Simulation summary

Sr3In2P4 (space group Pnnm), Sn on In's site, in the growth that favours it most by r2SCAN+rVV10 with HSE06 band edges (remark: further charges may be stable) -> defect formation energy at the valence band maximum (q = +1) -0.40 eV, defect formation energy at the valence band maximum (q = -1) 2.40 eV
magnesia (MgO) (space group Fm-3m), C incorporated on the O sublattice, in the growth that favours it most by r2SCAN with HSE06 band edges -> defect formation energy at the valence band maximum (q = +4) -3.28 eV, defect formation energy at the valence band maximum (q = +3) -0.74 eV, defect formation energy at the valence band maximum (q = 0) 4.03 eV, defect formation energy at the valence band maximum (q = -1) 7.91 eV, defect formation energy at the valence band maximum (q = -2) 13.04 eV